Computed values

1. TiSi2 in Cmcm, He migration by the interstitial mechanism, in the fastest direction, along [001]: PBEsol + harmonic transition-state theory on rescaled r2SCAN geometries and vibrations (remark: not checked against measurements; the barrier within one plane is at rougher settings; most of the impurity would be trapped at vacancies, so a measured diffusivity would be lower; reaching this path from the most stable site may cost more) log10 of the diffusion coefficient in m²/s at 100 °C -17.8, log10 of the diffusion coefficient in m²/s at 400 °C -12.6, log10 of the diffusion coefficient in m²/s at 800 °C -10.2, activation energy for diffusion from the Arrhenius slope at 400 °C 0.87 eV, base-10 logarithm of the Arrhenius prefactor for diffusion in m²/s at 400 °C -6.1